{"compound": "ZnTe", "space_group": "F-43m", "system": "substitutional vanadium impurity at the Zn site, 25% V", "experiment": "undoped ZnTe (cubic, F-43m): band gap = 2.26 eV (300 K)", "method": "r2SCAN meta-GGA", "theoretical widest DOS gap near the Fermi level EF [eV]": 0.401, "theoretical energy separation between the highest filled and lowest empty states [eV]": 0.000}
{"compound": "alpha-LiNbWO6", "system": "neutral W-on-Li antisite defect, 36-atom cell", "method": "HSE06 hybrid DFT", "theoretical widest DOS gap near the Fermi level EF [eV]": 1.684, "theoretical energy separation between the highest filled and lowest empty states [eV]": 0.000}
{"compound": "LaFAt2", "space_group": "R3m", "system": "substitutional Te impurity at the At site (site 1 of 2), 1 in 14", "method": "HSE06+D3(BJ)", "theoretical widest DOS gap near the Fermi level EF [eV]": 2.403, "theoretical energy separation between the highest filled and lowest empty states [eV]": 0.000, "net spin magnetisation per cell [μ_B]": 1, "maximum spin magnetic moment on a single atom [μ_B]": 0.557}
{"compound": "In3Ga5P8", "space_group": "Amm2", "system": "neutral Li interstitial defect, 32-atom cell", "method": "r2SCAN+D4", "theoretical widest DOS gap near the Fermi level EF [eV]": 1.610, "theoretical energy separation between the highest filled and lowest empty states [eV]": 0.000}